Simulation summary

[r2SCAN+rVV10//rev-vdW-DF2] HCOOH on Ru(10-15) with preadsorbed ethylbenzene (1.8 molecules/nm²), 1.69 nm² cell, PhEt: ethylbenzene (remark: the same calculation in rev-vdW-DF2 missed its lab check on clean surfaces; an adsorbed state may be short-lived; the clean surface's cell may differ in width): shift in adsorption energy vs. the clean surface (positive if weaker) = 0.12 eV